Simulation summary

Q: What does r2SCAN+D3(BJ)-ATM give for a Nb atom occupying a Se lattice site (Nb_{Se}) in CuO4Se (space group C2/c, No. 15) (1 out of 6)?
A: The substitution energy is -5.27 eV.